With DFT-r2SCAN, we obtain for Ni segregant at the O-terminated Cu(111)/SiO₂(0001) coincidence interface (SiO₂ as α-quartz) (one solute per 0.66 nm² of interface, lattice-matched at 4:1 surface cells with a 0° twist, mismatch strain of 2.8% and 2.8% taken up by SiO₂) (remark: not checked against measurements; an idealized interface, with no sites tried inside the SiO2) a segregation energy from a substitutional site in bulk Cu (negative if bound) (most stable site) of -0.03 eV. Calculations on arsenic at the coincidence interface joining Cu(111) to bcc Ta(110) (1 solute per 0.78 nm², 14:10 surface unit cell match, twist angle 10.2°, Ta strain 3.1% and -2.7%) with DFT-PBEsol (remark: not checked against measurements; an idealized interface, with no sites tried inside the Ta) yield a segregation energy from a substitutional site in bulk Cu (negative if bound) (most stable site) of -0.56 eV. Calculations on zinc in fcc copper at the (111)/(1̄1̄5)[11̄0] asymmetric tilt boundary (Σ = 9) (most open Cu substitutional site, solute coverage 1/1.00 nm⁻²) with DFT-r2SCAN (remark: this method missed its lab check) yield a segregation energy from a substitutional site in bulk Cu (negative if bound) of -0.12 eV.